* tetragonal SrCaPCl [P4/mmm], (110) slab, 6.1 Å thick film: revPBE+D3(BJ) IP 3.53 eV
* monoclinic ordered HfS0.5Se1.5 [Pm], 2D form, 2-layer stack: rev-vdW-DF2 EA 5.32 eV
* Hf2RuNi [P4/mmm], (110) surface, 6.8 Å film: GGA-PBE mean NN distance 2.696 angstrom, film thickness measured between the outermost atomic centers 4.585 angstrom, minimum atomic pair distance r_min 2.601 angstrom
* trigonal AlB2P2As [P3m1], (11-20) slab, 8.7 Å thick film: PBE+D3(BJ) calculated direct gap Eg,dir 0.830 eV
* HfSnTe2Se2 [C2]: GGA-PBEsol calculated band gap 0.35 eV
* trigonal CaMn2P2 [P-3m1], (11-20) slab, 7.5 Å thick film: GGA-PBEsol near-Fermi-level density of states (DOS, window half-width ≈ 0.2 eV) 0.602 states/eV per atom, spin polarization around the Fermi energy 13.75 %, highest spin magnetic moment among all atomic sites 2.624 μ_B
* cubic Si4Ge3C [P-43m], neutral antisite carbon on the silicon sublattice (CSi), supercell of 32 atoms: GGA-PBE near-Fermi-level density of states (DOS, window half-width ≈ 0.4 eV) 0.125 states/eV per atom
* monoclinic WTi5C6 [C2/m], (100) slab, 12.8 Å thick film: DFT-LDA WF 4.35 eV
* trigonal ZrOsP [P31m]: LAK (remark: doubtful: the average over energy may be far from the value at the Fermi level itself, and can even change the other way) near-Fermi-level density of states (DOS, window half-width ≈ 0.4 eV) 0.428 states/eV per atom
* PbSi5Ge3C3 [Cm]: GGA-PBEsol near-Fermi-level density of states (DOS, window half-width ≈ 0.4 eV) 0.211 states/eV per atom, mixing energy relative to PbSi5Ge6 and PbSi5C6 in the Cm structure 269.9 meV per atom
* triclinic ordered W0.5Mo0.5SSe [P1]: r2SCAN+D3(BJ) a-axis length 3.234 angstrom, b 5.598 angstrom, c lattice constant 13.14 angstrom
* monoclinic TiSn3S7Se [Cm], substitutional bismuth impurity at the tin site (BiSn) (next to 6 S), 1-in-6 replacement: GGA-PBEsol substitutional energy 0.95 eV